Computed values

Task: estimate the hybrid DFT (HSE06) result for ordered GeSe0.75S0.25 [Pmn21].
Answer: ΔEf -0.16 eV per atom

Task: estimate the DFT (r2SCAN) result for ZrNb2AlC2 [P63/mmc].
Answer: ΔEf -0.74 eV per atom

Task: estimate the DFT (r2SCAN) result for BaTm2O4 [Cmcm].
Answer: ΔEf -3.63 eV per atom

Q: What does r²SCAN+rVV10 give for RhPSe [P213]?
A: The ΔEf is -0.75 eV per atom.

Q: What does DFT (r2SCAN) give for Sc3InO6 [Cmc21]?
A: The ΔEf is -3.22 eV per atom.

Task: estimate the r²SCAN+U result for NaNiIO6 [P312].
Answer: ΔEf -0.84 eV per atom

Q: What does DFT (r2SCAN) give for Zr5In3C [P63/mcm]?
A: The ΔEf is -0.55 eV per atom.

Q: What does DFT (r2SCAN) give for MgZn2-type TmRu2?
A: The ΔEf is -0.41 eV per atom.